Simulation summary

Compound & Symmetry & Case & Method & Result \\
\hline
orthorhombic Ir$_2$AlO$_6$ & Pbcn & - & DFT-r2SCAN & volume 9.9 Å³ per atom \\
monoclinic Mn$_2$NiBi$_2$O$_8$ & C2/m & (100) surface & r2SCAN+U+rVV10 & surface energy 0.55 J/m² \\
V12WN3 & P-1 & - & DFT-r2SCAN & shear modulus 101 GPa; Young's modulus 266 GPa \\
monoclinic InKF$_3$ & P2$_1$/c & - & DFT-HSE06 & computed least direct gap 4.42 eV; computed band gap with spin-orbit coupling 4.16 eV \\
chalcopyrite CuBSe$_2$ & - & - & HSE06+D3 & net magnetic moment 0.00 μB per atom \\
monoclinic Li$_2$Ca(CO$_3$)$_2$·2H$_2$O & P2$_1$/c & - & r2SCAN+rVV10 & computed excess of a free layer's least direct gap over its band gap 0.08 eV; depth of a free layer's highest filled level below the vacuum's 4.03 eV; step in the vacuum level across a free layer 0.00 eV; computed excess of a free layer's band gap over the crystal's -2.14 eV; net moment of a free layer 0 μB per nm² \\
Ca3HfSnO7 & Pmc21 & (110) surface & DFT-r2SCAN & surface energy 1.26 J/m² \\
rock-salt MnN & Fm-3m & neutral N vacancy, N-rich & DFT-r2SCAN & formation energy 0.75 eV \\